Calculated properties

Stillinger-Weber (force field) gives rhombohedral Zn₂CdS₃ [R3m, rhombohedral] a volume per atom of 21 Å³ per atom.
r²SCAN predicts that a Si atom occupying a Bi lattice site (Si_Bi) in NaCl-type lutetium bismuthide (x_Si = 12.5%) has a lattice parameter a of 6.147 Å, a mean distance between the dopant and its 6 nearest neighbours of 2.921 Å and a ΔV/V (per-atom volumes) of -2.882 %.
optB88-vdW gives a Te atom occupying a Sb lattice site (Te_Sb) (next to 3 Al and 1 Ga) in monoclinic Al₅Ga₃As₆Sb₂ [Cm, monoclinic] (on 1 of 6 sublattice sites) (remark: doubtful: it includes the strain energy of another functional's geometry) a substitution energy E_sub of -0.1 eV.
PBEsol predicts that hexagonal FeMnAs [P-62m, hexagonal] has a density of states N(E) averaged over approximately EF ± 0.2 eV of 0.552 states/eV per atom, a DOS spin polarization near EF of -65.20 % and a highest spin magnetic moment among all atomic sites of 2.962 μB. Measurements on FeMnAs (Cu2Sb type, P4/nmm) find an ordered moment of 3.6 μB (for Mn, M(II) site, mainly Mn).
r²SCAN+SOC predicts that trigonal PdZr₃Hf₃Sb₂ [P31m, trigonal] has a density of states N(E) averaged over approximately EF ± 0.4 eV of 0.616 states/eV per atom.
LDA predicts that a (0001) slab of rhombohedral CuAg₈ [R-3, rhombohedral] (thickness t = 20.8 Å) has a density of states N(E) averaged over approximately EF ± 0.2 eV of 0.284 states/eV per atom.
r²SCAN gives a (001) slab of B20 manganese monosilicide (thickness t = 4.5 Å) a density of states N(E) averaged over approximately EF ± 0.2 eV of 0.440 states/eV per atom, a DOS spin polarization near EF of -16.74 % and a highest spin magnetic moment among all atomic sites of 3.204 μB.
HSE06 gives orthorhombic zinc aluminate [Cmcm, orthorhombic] a computed band gap of 5.4 eV.
HSE06 gives monoclinic ZnCd₃Te₄ [Cm, monoclinic] a conduction-band effective mass of 0.11 m0.
r²SCAN predicts that a neutral Co vacancy defect (v_Co) (site 1 of 3) in tetragonal AgNi₃Co₄ [P-4m2, tetragonal] (supercell size: 32 atoms, reference: pure elements) has a formation energy of 1.6 eV.
r²SCAN gives a (100) slab of monoclinic Ni₂PdPt₂Fe₂ [C2/m, monoclinic] (thickness t = 8.1 Å) a WF of 4.5 eV.
RPA@r²SCAN predicts that monoclinic GaSiGe₂C₃N [Pm, monoclinic] has a ΔE_mix vs. Pm GaSi₃C₃N and Pm GaGe₃C₃N of 18.25 meV/atom.